{"formula": "orthorhombic Ba3O9Sn2Zr", "sg": "Cmmm", "xc": "HSE06@PBE", "calculated band gap [eV]": 3.46}